At the r²SCAN level, H-doped Cu Σ5 (310)[001] symmetric tilt grain boundary (fcc) (ground-state solute position, one solute per 0.81 nm² of boundary) shows a shortest H-Cu distance from the solute of 1.77 Å, a Bader partial charge of the H impurity atom of -0.29 e and a site volume of the H solute from Voronoi tessellation of 7.3 Å³.